Calculated properties

LAK on r2SCAN geometries predicts that an O atom (bonded to 1 In and 2 Zn at 1.91 to 2.11 Å) in reduced-density amorphous InGaZnO₄ (ρ = 5.24 g cm⁻³) (pristine, quenched model 3) (remark: such values missed their lab check; a learned potential made the glass) has a quadrupole coupling C_Q of ¹⁷O of 1.74 MHz.